DFT results

mBJ predicts that Cd3HgSe4 (Pmm2) has an electron effective mass m* of 0.14 m_e.
N12 predicts that ZnHg₂MgSe₄ (Ama2) has an electron effective mass m* of 0.05 m_e.
DFT-PBEsol predicts that AlScYLaO₆ (R3) (-0.5% uniaxial strain along [11-20]) (remark: doubtful) has an electron effective mass m* of 0.99 m_e.
DFT-r2SCAN gives Ge₂SnSiO₈ (Pmmm) (-1% uniaxial strain along [001]) an electron effective mass m* of 0.28 m_e.